DFT results

crystal & system & method & remark & charge state of lowest formation energy with E$_F$ at the silicon valence band edge [e] & equilibrium charge state at E$_F$ = E$_C$ in Si [e] \\
\hline
threefold-coordinated Si atom bonded to two Si and one O, close to the interface of HfO$_2$/SiO$_2$ on Si(001) & d = 0.6 Å into Si, interface 1: upper Si(001)/SiO$_2$ & r2SCAN meta-GGA & one site in one model; shallow levels aren't counted & 1 & 0.00 \\
C on Si's site with added H near the interface of SiO2 on Si(001) & 3.8 Å into the Si from interface 1 & TASK & one site in one model; shallow levels aren't counted & 0.00 & -1 \\
Si vacancy defect near the (001) Si/Si$_3$N$_4$ interface & depth 3.8 Å in Si (interface 2), site coordinated by 4 Si & r2SCAN meta-GGA & one site in one model; shallow levels aren't counted; includes a wider rearrangement of the stack & 0.00 & -1 \\
Si vacancy defect near the (001) Si/HfO$_2$ interface & in Si, 4.6 Å from interface 1 (upper Si(001) face in contact with HfO$_2$), site coordinated by 4 Si & r2SCAN meta-GGA & one site in one model; shallow levels aren't counted; the defect moves or rebonds away from this site & 0.00 & -1 \\
vacant N site near the junction of Si$_4$O$_5$N$_2$ with the (001) surface of Si & at a depth of 2.1 Å in amorphous Si$_4$O$_5$N$_2$ from interface 1, 3-fold coordinated by Si & r2SCAN meta-GGA & one site in one model; shallow levels aren't counted; the defect moves or rebonds away from this site; includes a wider rearrangement of the stack & 1 & -1 \\
interstitial H near the interfaces of the Si(001)/SiO$_2$/Hf$_{0.5}$Zr$_{0.5}$O$_2$ stack & 1.6 Å into the amorphous SiO$_2$ film, measured from interface 1 (top (001) surface of Si in contact with SiO$_2$), bonds to Si: 1 at charge +1, 1 at charge -1 & HSE06 hybrid DFT & one site in one model; shallow levels aren't counted; probably a metastable form; its depth differs with its charge & 1 & -1 \\
V_O–H complex near the Si(001)/Al$_2$O$_3$ interface & 0.2 Å into the amorphous Al2O3 from interface 1, the upper (001) face of Si against Al2O3 & TASK & one site in one model; shallow levels aren't counted; its depth differs with its charge & 1 & -1 \\